Simulation summary

clean InP(110) surface, reaction Ga (adatom) + In (top layer) → Ga (top layer) + In (adatom) (incorporation of an adatom), 1.47 nm² cell | r2SCAN+rVV10 | change in the cell's outward dipole (with Ga in the top layer, and the In atom that it displaced as an adatom nearby, from the slab with Ga as an adatom): 0.00 e Å